DFT results

formula; symmetry; system; theory; remark; substitution energy [eV]
BiCuOTe; P4/nmm; point defect Ni_Cu, 1 of 8 replaced; r²SCAN; doubtful: it includes the strain energy of another functional's geometry; 0.43
Mg2Si (magnesium silicide); Fm-3m; point defect Cu_Mg, 1 of 32 replaced; DFT-LDA; doubtful: it includes the strain energy of another functional's geometry; 1.03
ordered Ta0.25Nb0.75; Fm-3m; substitutional vanadium on the Ta site, 1 of 8 replaced; GGA-PBE; -; 0.22
MoS3SeW; P3m1; point defect Fe_Mo, 1 of 4 replaced; PET-OMat-S (machine-learned potential); doubtful: it includes the strain energy of another functional's geometry; 2.10
HfTe2 (hafnium ditelluride); -; point defect P_Te in a sheet, 1 of 24 replaced; GGA-PBE; doubtful; 0.44
Al3CuNiPt; R3m; point defect Fe_Ni, 1 of 4 replaced; GGA-PBEsol; -; 0.59
monoclinic NbTe2; C2/m; In substituting for Nb (site 1 of 2), 1 in 9; PET-OMat-S (machine-learned potential); doubtful: it includes the strain energy of another functional's geometry; 2.25
A15 Ti3Ir; Pm-3n; Fe substituting for Ir, 1 in 8; GGA-PBE; -; 2.16
ordered Cd0.5Hg0.5Br2; P-4m2; point defect Ag_Cd, +2% biaxial strain in the (001) plane, 1/4 doping; MACE-MPA-0+D3(BJ) (machine-learned potential); -; 2.08
CuCr2Se4; I41/amd; Sb substituting for Cu, 1 in 4; GGA-PBEsol; -; 1.31
HfIr3; Pm-3m; point defect Mn_Hf, 1 of 8 replaced; GGA-PBEsol; -; 3.09
HgSSeZn; Pmm2; point defect Al_Hg, 1 of 8 replaced; r²SCAN; doubtful; -1.18
Ge2HfO8Zr; C2; point defect Al_Ge (site 1 of 2), 1 of 4 replaced; PET-OMat-S (machine-learned potential); -; -1.45
GaInMgO4; R3m; point defect Pb_In, 1 of 4 replaced; r2SCAN+rVV10; doubtful: it includes the strain energy of another functional's geometry; 2.76
ordered W0.75Mo0.25Si2; Pmmm; point defect In_Si (next to 5 Si and 5 W), 1 of 16 replaced; SevenNet-l3i5 (machine-learned potential); -; 2.81
GeTiO4; Cmmm; Sc substituting for Ti, 1 in 4; GGA-PBE; -; 1.16